{"compound": "AgIrGe2", "space_group": "Pmn21, #31", "system": "(100) surface plane, 3.7-Å-thick slab", "method": "PBEsol", "E_surf [J/m^2]": 1.07}
{"compound": "BiCa4Te2Br", "space_group": "I4/mmm, #139", "system": "(100) surface plane, 15.7-Å-thick slab", "method": "r²SCAN+D3(BJ)-ATM+SOC", "remark": "doubtful: it includes the strain energy of another functional's geometry", "E_surf [J/m^2]": 0.46}